Computed values

Task: estimate the HSE06 on r²SCAN geometries result for an In atom (bonded to 6 O at 2.10 to 2.35 Å) in amorphous InGaZnO4 generated with a cooling rate of 3 K/ps (defect-free, melt-quenched sample 8) (remark: such values missed their lab check, which had only other elements; a learned potential made the glass).
Answer: quadrupole coupling constant C_Q of ¹¹⁵In -237 MHz